CuGaSeS [Cc], (010) surface, ending in Cu over GaSeS, from the bulk band edges by HSE06 → electron affinity 4.1 eV
Y2Co2In(110) [Cmmm, #65], top layer Y, then Co by r²SCAN → tensile surface stress averaged over directions 1.0 N/m
rock-salt SrS, Li_i defect by r2SCAN+rVV10 with HSE06 band edges → transition level above valence band (+1/0) 3.39 eV, transition level below conduction band (+1/0) 0.05 eV
BeO [P63/m], (0001) surface, ending in BeO over BeO by r²SCAN → surface energy 1.4 J/m²
V12O29(401) [C2/m, #12], top layer O (out of VO), then O, V (out of VO) and O by r²SCAN → work function 6.5 eV
GaP, B_i diffusion, zinc-blende, charge state +1 by RPA+ on HSE06's orbitals → migration barrier (in all three dimensions) 0.83 eV
B20 CoSi [P2_13, #198], dilute Se impurity by r²SCAN (remark: it replaces Si) → heat of solution at saturation 2.70 eV, change of volume 4.7 Å³ per solute atom
ZrTe2Br2 [C2/m] by r2SCAN+rVV10 → layer electron affinity 4.27 eV, layer thickness between outermost nuclei 4.72 Å, layer spacing in the crystal 6.80 Å, shortest contact between layers 3.50 Å
Sr3W2O9 [C2/c], Cl on O's site, site 8f at 0.16 0.01 0.41, in the growth that favours it most by r2SCAN with HSE06 band edges (remark: further charges may be stable) → formation energy with Fermi level at valence band top (charge +1) -1.09 eV, formation energy with Fermi level at valence band top (charge 0) 2.38 eV
MgZrN2 [I41/amd], (001) surface, ending in N over MgZr, from the bulk band edges by r²SCAN → ionization potential 4.4 eV
LaMg2AuGa(001) [I4mm, #107], top layer Au, then 2 Mg by r²SCAN → work function 4.0 eV
AgBiF4(112) [I4_1/amd, #141], top layer F, then F and AgBi, from the bulk band edges by r²SCAN → electron affinity 3.1 eV
GaF3 [R-3c], (01-12) surface, ending in half a plane of F over F and Ga, from the bulk band edges by HSE06 → ionization potential 13.3 eV
Cu2BeSiSe4 [I-42m], (001) surface, ending in half a plane of Cu over 2 Se, from the bulk band edges by HSE06 → electron affinity 3.2 eV
C, F migration by the interstitial mechanism, diamond-cubic, charge +1 by RPA+ on HSE06's orbitals (remark: The program warned of excitonic_instability at the lowest form or on the highest hop, so an electronic state may not be the lowest; At the highest saddle the closed shell isn't the lowest electronic state; If the spin changes on the way, to 2 unpaired electrons, the barrier in HSE06 could be as low as 4.49 eV; The program warned of excitonic_instability; not checked against measurements) → migration barrier (in all three dimensions) 4.52 eV
BaInGaF6(11-22) [P3m1, #156], top layer a half-occupied layer of F, then InF, from the bulk band edges by HSE06 → ionization potential 6.0 eV